crystal; system; method; remark; intensity-weighted harmonic frequency ΣI_iω_i/ΣI_i [1/cm]
amorphous SiO2 with 4.1 OH per nm²; band of the O-H stretch of OH bonded to Si (2 modes per cell) at the reacting site before the step O-H* + Si(nPr)(OMe)3 → O-Si(OMe)3* + C3H8, 1.5 nm² cell; DFT (PBEsol); "such values missed their lab check in r2SCAN+rVV10; one small patch, and a learned potential made the glass"; 3743